Q: What does SevenNet-0 (machine-learned potential) give for LaNiHgSi in Cmmm?
A: The E_form is -0.5 eV per atom.

Q: What does GGA-PBE give for RuGe in Pm-3m?
A: The E_form is -0.2 eV per atom.

Q: What does r²SCAN give for InBAsSb in Pm?
A: The E_form is 0.2 eV per atom.

Q: What does MACE-MPA-0 (machine-learned potential) give for Pd3In2AlI2 in I-4m2 (remark: doubtful: it includes the strain energy of another functional's geometry)?
A: The E_form is -0.4 eV per atom.

Q: What does SCAN give for 2H-SiC in P63mc (started as wurtzite) (remark: doubtful: it includes the strain energy of another functional's geometry)?
A: The E_form is -0.3 eV per atom.
When SiC (3C, F-43m) is measured, the formation enthalpy is -62.7 kJ/mol, or -0.325 eV/atom (298 K).

Q: What does PET-MAD-S 1.6 (machine-learned potential) give for ordered GaP0.2As0.8 in R3m?
A: The E_form is -0.5 eV per atom.

Task: estimate the LDA result for CaRu2Ge2 in I4/mmm.
Answer: E_form -0.5 eV per atom

Task: estimate the LDA result for zinc germanium nitride in Ima2 (remark: doubtful: it includes the strain energy of another functional's geometry).
Answer: E_form 0.0 eV per atom

Q: What does PET-OMAD-S (machine-learned potential) give for ordered Cd0.75Hg0.25Se in P3m1?
A: The E_form is -0.5 eV per atom.

Task: estimate the GGA-PBEsol result for ordered Hg0.5Zn0.5Te in P-4m2.
Answer: E_form -0.3 eV per atom

Task: estimate the GGA-PBE result for ordered Al0.5In0.5P0.25As0.5Sb0.25 in Pmm2.
Answer: E_form -0.3 eV per atom

Q: What does PET-OMat-S (machine-learned potential) give for SnZnS2 in P-6m2 (remark: doubtful: it includes the strain energy of another functional's geometry)?
A: The E_form is -0.4 eV per atom.